SnGe2SiSe8 (space group P-4, No. 81), V_Si^0, pure-element reservoirs, 48-atom supercell by TM (remark: doubtful: it includes the strain energy of another functional's geometry) → energy of formation 3.75 eV
HgGa2Po4 (space group I-42m, No. 121), Zn_Ga, 1 out of 10 by vdW-DF2 (remark: doubtful: it includes the strain energy of another functional's geometry) → substitution energy E_sub 0.23 eV
Ti2CoCu2 (space group I4/mmm) by TM → electronic DOS in a window of about ±0.4 eV centered on the Fermi energy 0.992 states/eV per atom
black ZnP2, B_P (site 4 of 4), 1 out of 16 by r2SCAN (remark: doubtful: the moment doesn't fit the electron count, so bands are partly filled on this k-mesh) → total spin moment m_s of the cell 1.103 μB, maximum spin magnetic moment on a single atom 0.207 μB